{"formula": "SiO2 on Si0.75Ge0.25(001) strained to Si", "case": "O atom (bonded to 2 Si at 1.61 to 1.68 Å with an angle of 150°; 2.5 Å from the defect's centre; 0.1 Å into the Si0.75Ge0.25 from the interface) at interstitial H (charge +1; 1.0 Å into the Si0.75Ge0.25 from the interface) in a stack", "xc": "HSE06 ΔSCF", "remark": "atoms' shifts narrowly missed their lab check; one small model of the interface; the alloy is an ordered stand-in", "XPS binding-energy shift of O 1s from the same atom's defect-free value [eV]": 0.97}
{"formula": "zinc oxide (ZnO)", "case": "complex formed by sulfur substituting for oxygen and a vacant zinc site, charge -2, atom: O with 3 Zn at 1.88 to 1.89 Å, 2.3 Å from the defect", "xc": "PBEsol ΔSCF on r2SCAN geometries", "remark": "such values missed their lab check", "O 1s binding energy shift with respect to the pristine bulk [eV]": -1.77}
{"formula": "amorphous indium zinc oxide with an atomic In:Zn ratio of 2:1", "case": "O atom (neighbours In at 2.13 Å (which has 6 O), In at 2.16 Å (4 O), In at 2.20 Å (5 O), In at 2.57 Å (6 O); 2.88 Å from the defect) at an O vacancy holding one H (charge -1; as H on metal; the missing O was bonded to 3 In; nearest metals In at 2.0 Å, In at 2.0 Å, In at 2.2 Å, In at 3.3 Å and In at 3.8 Å)", "xc": "LAK ΔSCF on r2SCAN geometries", "remark": "not checked against measurements; a learned potential made the glass; the structure isn't a minimum in HSE06; it may ionize in a larger cell; metals trap two of the electrons, and in HSE06 such forms are almost never as stable as charge +1; includes a lasting rearrangement of the glass; without the cell's charged background, about 0.2 eV higher per unit of positive charge", "EB(O 1s) − ⟨EB(O 1s, defect-free film)⟩ [eV]": 0.00}
{"formula": "In-Ga-Zn oxide (amorphous, 3:1:2 metal atomic ratio)", "case": "O atom (neighbours Ga at 1.88 Å (which has 5 O), Zn at 2.08 Å (5 O), In at 2.09 Å (5 O), Zn at 2.19 Å (5 O); 3.2 Å from the defect) at an O vacancy holding one H (charge +1; as H on metal; the missing O was bonded to 3 In; nearest metals In at 2.1 Å, In at 2.2 Å, In at 2.6 Å, Zn at 3.3 Å and Zn at 3.5 Å)", "xc": "LAK ΔSCF on r2SCAN geometries", "remark": "not checked against measurements; a learned potential made the glass; without the cell's charged background, about 0.2 eV higher per unit of positive charge", "EB(O 1s) − ⟨EB(O 1s, defect-free film)⟩ [eV]": 0.16}
{"formula": "In-Ga-Zn oxide (amorphous, 1:2:1 metal atomic ratio)", "case": "O atom (of a hydroxyl; neighbours Ga at 1.87 Å (which has 4 O), In at 2.13 Å (5 O); H at 1.001 Å; 1.0 Å from the defect) at interstitial H (charge +1; as a hydroxyl; nearest metals In at 2.5 Å, Ga at 2.5 Å, In at 2.6 Å, Ga at 3.0 Å and Ga at 3.0 Å)", "xc": "LAK ΔSCF on r2SCAN geometries", "remark": "a learned potential made the glass; includes a lasting rearrangement of the glass; without the cell's charged background, about 0.2 eV higher per unit of positive charge", "EB(O 1s) − ⟨EB(O 1s, defect-free film)⟩ [eV]": 1.40}
{"formula": "a-HfO₂ (6.7 OH/nm²)", "case": "O atom (bonded to C and Si, and to Hf of the surface) of intact adsorbed SiMe3(OEt), surface coverage 0.84 nm⁻²", "xc": "HSE06 ΔSCF on r2SCAN+rVV10 geometries", "remark": "not checked against measurements; one small patch, and a learned potential made the glass", "core-level O 1s binding-energy shift (relative to O bonded to C and Si in gaseous SiMe3(OEt)) [eV]": -0.21}
{"formula": "bare Cu(111)", "case": "O atom (bonded to 3 Cu of the surface) of reacted N2O (split into N2 (on Cu) and O (on Cu)), coverage 1.14 per nm²", "xc": "r2SCAN ΔSCF on r2SCAN+rVV10 geometries", "remark": "not checked against measurements; other products may be lower", "chemical shift of the oxygen 1s binding energy relative to oxygen bonded to nitrogen in N₂O vapour, corrected by adding the work function of the adsorbate-free surface [eV]": -8.24, "O 1s XPS shift due to initial-state effects, relative to N-bound O in N₂O vapor, after adding the work function of the surface without adsorbate [eV]": -2.61, "screening term in ΔEB(O 1s) relative to N-bound O in N₂O(g), with the adsorbate-free work function φ added to the Fermi-referenced EB [eV]": -5.63}
{"formula": "α-quartz O₂Si", "sg": "P3₂21, no. 154", "case": "complex formed by a hydrogen interstitial defect and a hydrogen interstitial defect, charge 0, atom: O with 2 Si at 1.60 to 1.62 Å, 2.2 Å from the defect", "xc": "PBEsol ΔSCF on r2SCAN geometries", "remark": "such values missed their lab check", "O 1s binding energy shift with respect to the pristine bulk [eV]": -0.08}